Computed values

When interstitial sulfur just below the tantalum (110) surface (S coverage of 1.6 atoms/nm², most favorable site at most 2.15 Å beneath the surface) is calculated with RPBE on rescaled rev-vdW-DF2 geometries (remark: the same calculation in rev-vdW-DF2 missed its lab check on pure metals; a host atom moved far off its site), the ΔE_abs of S vs. gas-phase H2S − H2 (negative = exothermic) is 0.14 eV and the relative energy (on-surface sulfur taken as zero) is 3.15 eV.
When InGaZnO4 (R3m) with Te on 11.1% of the Ga sites (1.4×10²¹ cm⁻³) (crystal with Ga and Zn in separate layers, periodic array of neutral dopants, at the undoped r2SCAN lattice, site symmetry m, no spin-orbit coupling) is calculated with TASK on r2SCAN geometries (remark: not checked against measurements; another form is close in energy, and other methods may prefer it; the conduction band edge is ill-defined), the doping-induced shift of the lowest level of the split conduction band edge (minority spin) is -2.327 eV, the spectral weight of the lowest component of the split conduction band minimum in the minority-spin channel is 22 %, the minority-spin CB edge shift (doped − undoped), second-lowest split level is 0.245 eV, the 2nd-lowest E_c sublevel spectral weight (minority spin) is 12 %, the doping-induced shift of the third-lowest level into which the conduction band edge splits, minority spin is 0.453 eV and the w_3 of the split conduction band minimum (minority spin) is 63 %.
When the precursor complex in the gas-phase ligand metathesis of MoI4 with SiH3N(CH3)2 yielding Mo(N(CH3)2)I3 and SiH3I (in the S = 1 spin state) is calculated with ωB97M-V//ωB97X-D3(BJ) (remark: not checked against measurements), the ΔH_298 with respect to the isolated reactants is -59.9 kJ mol⁻¹.
When an N atom (bonded to 2 C, and to Hf of the surface) of intact adsorbed pyridine on aminated m-HfO2(001) with 3.8 bridging NH2/nm² and 3.8 bridging OH/nm² (at a coverage of 0.95/nm²) is calculated with HSE06 ΔSCF on r2SCAN+rVV10 geometries (remark: its lab check passed, but had no case like this; the surface is metastable, as it has a lower form), the N 1s binding energy (referenced to the vacuum level of the adsorbate-free surface, calibrated to one measured line) is 404.51 eV.